First-principles data

* Yb2CdGe2 [P4/mbm]: r2SCAN permittivity at 633 nm (ε1) 0.77, permittivity at 633 nm (ε2) 13